* HfZr2Co9 (R-3m), -1% biaxial strain in the (0001) plane: PBEsol density of electronic states g(E) within roughly 0.4 eV on either side of the Fermi level 1.461 states/eV per atom, strain energy 3.476 meV/atom, direction-averaged in-plane stress σ$_{ip}$ (positive for tension) -4.712 GPa